DFT results

Calculations on Pd5Ba (space group P6/mmm, hexagonal) with LDA (VWN) yield a DOS within ~0.2 eV of EF of 0.968 states/eV per atom.
Calculations on Al5PtCo2Ir2 (space group C2/m, monoclinic) with MS1 yield a DOS within ~0.2 eV of EF of 0.318 states/eV per atom.
With WC, we obtain for Ga2AgPd (space group P4/mmm, tetragonal) (keeping the PdCuGa2 lattice) a DOS within ~0.2 eV of EF of 0.276 states/eV per atom and a Fermi velocity averaged over the Fermi surface of 9.238 10⁵ m/s.
With r²SCAN, we obtain for NbWCoCu (space group Pmm2) a DOS within ~0.2 eV of EF of 0.673 states/eV per atom and a Fermi velocity averaged over the Fermi surface of 3.732 10⁵ m/s.
Calculations on AlZnNi4Ti2 (space group P-3m1, trigonal) (uniaxial [1-100] strain of -1.2%) with HSE06 yield a DOS within ~0.2 eV of EF of 0.622 states/eV per atom, a strain-induced change in total energy of 0.796 meV atom⁻¹ and a σ_uniaxial (tensile > 0) of -1.728 GPa.
Calculations on Sn2MgPb2Se5 (space group R-3m, rhombohedral) (keeping the Pb2MgSn2S5 lattice) with TPSS yield a DOS within ~0.2 eV of EF of 0.049 states/eV per atom.
With LDA, we obtain for GaZn3Cu4Ba2 (space group P-4m2, tetragonal) a DOS within ~0.2 eV of EF of 0.469 states/eV per atom.
With AM05, we obtain for Mo3Ti4 (space group R-3m, rhombohedral) a DOS within ~0.2 eV of EF of 1.663 states/eV per atom.
With PBEsol, we obtain for GaCoSc2 (space group P4/mmm, tetragonal) a DOS within ~0.2 eV of EF of 0.533 states/eV per atom, a Fermi velocity averaged over the Fermi surface of 3.934 10⁵ m/s, a spin polarization ratio near the Fermi energy of 11.69 %, a G_VRH of 49.71 GPa, an E_Hill of 128.2 GPa and an elastic modulus C11 of 163.5 GPa.
With OFR2, we obtain for NiNb8 (space group I4/mmm, tetragonal) a DOS within ~0.2 eV of EF of 1.002 states/eV per atom.
Calculations on Al2Ru3Si (space group Cmmm, orthorhombic) (under biaxial strain of +4.5% in the (100) plane, other dimensions fixed) with PBEsol yield a DOS within ~0.2 eV of EF of 0.659 states/eV per atom, a strain-induced change in total energy of 78.19 meV atom⁻¹ and a mean in-plane stress σ∥ (positive = tensile) of 19.73 GPa.
With LDA, we obtain for HfN (space group P-62m) (+1.5% biaxial strain in the (0001) plane) a DOS within ~0.2 eV of EF of 0.639 states/eV per atom.
With PBEsol, we obtain for CoSn4 (space group P4/nbm) (+1% biaxial strain in the (001) plane, other dimensions held) (remark: doubtful) a DOS within ~0.2 eV of EF of 0.441 states/eV per atom and a strain-induced change in total energy of 2.643 meV atom⁻¹.
Calculations on Fe4MnV5 (space group P4/mmm, tetragonal) ((001) biaxial strain, ε = -1.5%) with r²SCAN (remark: doubtful) yield a DOS within ~0.2 eV of EF of 0.710 states/eV per atom, a spin polarization ratio near the Fermi energy of 26.89 % and a maximum atom-resolved spin moment of 2.400 Bohr magnetons.
With r²SCAN+SOC, we obtain for ZrV2C2 (space group Immm) a DOS within ~0.2 eV of EF of 0.365 states/eV per atom.
Calculations on NiRuZr4 (space group P4/mmm, tetragonal) with mBEEF yield a DOS within ~0.2 eV of EF of 0.879 states/eV per atom.